Simulation summary

DFT-r2SCAN run on Hf3Mg5 (#123), (0 0 1)-oriented surface finished: surface energy = 0.80 J/m²
the study of adsorption in the RPA (on RPBE's orbitals and structures) run on Cu3Pt2Tb (#191), (0001)-oriented surface, sites: 2 finished: energy of CO on one atom less that at its best other site, in the RPA = -0.17 eV
DFT-r2SCAN run on Mn3Ge5Br16 (#8), gap: HSE06, wavelength: 589, thickness: 500 finished: calculated Kane energy of the transition across the least direct gap = 0.13 eV
DFT-r2SCAN run on IrNi3Sc2 (#166), (11-23)-oriented surface, nonmagnetic calculation finished: work function = 4.00 eV
the study of a defect (r2SCAN, against HSE06's band edges) run on Hf3Sc4O12 (#2), Co_Sc finished: defect's formation energy in mid-gap, under the growth that favours it = 0.46 eV
DFT-r2SCAN run on Zr2CoSi2 (C2/m) finished: formation energy = -0.90 eV per atom
DFT-r2SCAN run on PtBa2O3 (#44) finished: magnetic moment = 0.00 μB per atom
DFT-r2SCAN run on hcp Pt (P63/mmc), (0001) surface finished: surface energy = 1.15 J/m²; vs expt.: Pt (Fm-3m): mean surface energy 2.28 J/m² (polycrystal)
DFT-r2SCAN run on Ga3CuTm (#107) finished: volume = 17.1 Å³ per atom
DFT-HSE06 run on Ni8Gd7LaO16 (#2) finished: calculated band gap = 2.56 eV
r2SCAN+U run on Mo2CaO4 (#227), V_Mo^0, molybdenum chemical potential at its upper limit finished: formation energy = 2.57 eV
DFT-r2SCAN run on PaSbO5 (#15) finished: density = 7.26 g/cm³, energy above competing phases = -72 meV/atom, cohesive energy = 6.01 eV/atom
DFT-r2SCAN run on HfCu2Ba2Se5 (#12) finished: bulk modulus = 50 GPa
r2SCAN+rVV10 run on MgAg6F12 (#148) finished: density = 5.69 g/cm³, energy above competing phases = 32 meV/atom, cohesive energy = 3.32 eV/atom, states at Fermi level = 0.35 per eV per atom
DFT-r2SCAN run on AlScCO (#186) finished: electronic permittivity = 7.02, lowest optical vibration at Γ = 128 cm⁻¹, highest vibration at Γ, with the longitudinal shift = 829 cm⁻¹
DFT-r2SCAN run on epsilon-Al8Fe5, (1 1 0)-oriented surface finished: adsorption energy of whole NH3 in r2SCAN = -0.76 eV
DFT-r2SCAN run on FeCo7 (Im-3m) finished: density = 8.79 g/cm³, energy above competing phases = 4 meV/atom, cohesive energy = 4.77 eV/atom, states at Fermi level = 0.83 per eV per atom
r2SCAN+U+rVV10 run on YCrB2O6 (#148) finished: bulk modulus = 181 GPa
DFT-r2SCAN run on Mo2VC2 (#166), He_i finished: binding energy of one added He atom = -4.44 eV, volume that one added He atom takes up = 6.7 Å³, change of the cell's net moment with one He atom added = 0.00 μB
r2SCAN+rVV10 run on Li2TcF6 (P-31m) finished: bulk modulus = 72 GPa
DFT-HSE06 run on HgAg2SiSeS3 (#8) finished: calculated least direct gap = 1.52 eV, calculated band gap with spin-orbit coupling = 1.33 eV
DFT-PBEsol run on Hf3Ge2 (#127), (3 1 0)-oriented surface finished: surface energy = 2.11 J/m²
DFT-r2SCAN run on NbLaN2 (#194) finished: bulk modulus = 214 GPa
DFT-r2SCAN run on Y3Pd2In3 (P-62m) finished: volume = 23.4 Å³ per atom